First-principles data

When monoclinic C16H8Br2As2O2 (space group P2_1/c, no. 14) is calculated with r²SCAN+rVV10 (remark: doubtful: the cells may differ in a second way, such as a distortion that only some of them made, so their differences needn't come from the stated change), the electron band mass is 1.78 m_0.
We ran MS1 on rhombohedral ScY3O6 (space group R3, no. 146) (remark: doubtful: it includes the strain energy of another functional's geometry) and found that its E_f is -3.7 eV/atom.
We ran PBEsol on orthorhombic CoIr2Mo (space group Amm2, no. 38) and found that its aggregate compressional wave velocity VP is 5.844 km/s, its isotropic aggregate VS is 3.256 km/s and its θD from elastic constants is 455.2 K.
When monoclinic Al3Y2Si2 (space group C2/m, no. 12) is calculated with HISS, the calculated band-gap energy is 0.0 eV.
When Fe2Ru9Cu (space group P4/mmm) (-0.75% biaxial strain in the (001) plane) is calculated with PBEsol, the lattice strain Δd/d0 of the (001) planes is 0.755 %.
We ran r2SCAN on monoclinic SnGe5 (space group P2_1/m, no. 11) (+1% biaxial strain in the (001) plane) and found that its maximum distance from Sn to its first-shell neighbors is 2.645 Å and its lattice strain Δd/d0 of the (001) planes is -0.489 %.
We ran TM on Ag6AlGa3 (space group Cm) (remark: doubtful: it includes the strain energy of another functional's geometry) and found that its E_f is 0.0 eV/atom.
When orthorhombic AgCa2SbS4 (space group Imma, no. 74) (Imma order with 46% unlike pairs) is calculated with r2SCAN, the volume is 22 Å^3/atom.
When SrZn5Te6 (space group C2/m) is calculated with r2SCAN, the average nearest-neighbor distance at the 6-coordinate Zn site is 2.999 Å.
We ran r2SCAN on orthorhombic InPd6Ge (space group Fmmm, no. 69) and found that its E_f is -0.3 eV/atom.
We ran r²SCAN+D3(BJ) on cubic CdWSr2O6 and found that its volume is 14 Å^3/atom.
We ran PBEsol on trigonal Pt2Co3 (space group P-3m1, no. 164) (-1.5% biaxial strain in the (0001) plane) (remark: doubtful) and found that its density of states within about 0.2 eV of the Fermi energy is 0.908 states/eV per atom, its spin polarization near EF is -36.17 %, its max. atomic spin moment ms is 1.852 μ_B and its E_strain is 10.41 meV per atom.
We ran LDA (VWN) on B20 manganese monosilicide (space group P2_13, no. 198) and found that its density of states within about 0.2 eV of the Fermi energy is 0.788 states/eV per atom, its spin polarization near EF is -32.76 % and its max. atomic spin moment ms is 0.953 μ_B. Experimentally, it has an ordered moment of 0.4 μB (B20, for Mn, approximate, helical ordered state).
When orthorhombic SnMoV2 (space group Ama2, no. 40) (-0.75% biaxial strain in the (010) plane) is calculated with r2SCAN, the maximum distance from Sn to its first-shell neighbors is 2.848 Å and the lattice strain Δd/d0 of the (010) planes is 0.743 %.
When hexagonal CuPdCo4 (space group P-6, no. 174) is calculated with r2SCAN (remark: without LO-TO splitting), the highest phonon wavenumber at q = 0 (without LO–TO splitting) is 275 1/cm.
We ran PBEsol on cubic V2MgS4 (space group Fd-3m, no. 227) (spins tetrahedral) and found that its max. atomic spin moment ms is 1.642 μ_B, its energy relative to the ferromagnetically initialized solution is 16.18 meV per V atom and its density of states within about 0.4 eV of the Fermi energy is 0.828 states/eV per atom.
We ran r2SCAN on tetragonal Co8MoV (space group P4/m, no. 83) (remark: doubtful) and found that its isotropic aggregate VS is 3.403 km/s and its θD from elastic constants is 500.3 K.
We ran r²SCAN+rVV10 on Ga2AsPO6 (space group R3m) and found that its calculated band-gap energy is 2.5 eV.
When monoclinic magnesium pyroarsenate (space group C2/m, no. 12) (on the lattice of Mg2Ta2O7) is calculated with PBEsol, the electron band mass is 0.36 m_0.
We ran PBEsol on tetragonal SnZnTi6 (space group P4/mmm, no. 123) (-1% uniaxial strain along [001]) and found that its density of states within about 0.4 eV of the Fermi energy is 1.287 states/eV per atom, its E_strain is 0.535 meV per atom and its uniaxial stress (tension positive) is -0.733 GPa.
When trigonal Ba3SSe2 (space group P-3m1, no. 164) (+1% biaxial strain in the (11-20) plane) is calculated with evGW0@PBEsol, the calculated Eg^dir is 3.710 eV.
When ZrNbO4 (space group R-3m) is calculated with PBEsol, the volume is 10 Å^3/atom.
We ran PBEsol on cubic SmLiS2 (space group Fd-3m, no. 227) and found that its volume is 21 Å^3/atom.
When tetragonal MnLaNP (space group P4/nmm, no. 129) (+1.5% biaxial strain in the (001) plane) is calculated with r2SCAN, the density of states within about 0.2 eV of the Fermi energy is 0.148 states/eV per atom, the spin polarization near EF is 18.36 % and the max. atomic spin moment ms is 1.978 μ_B.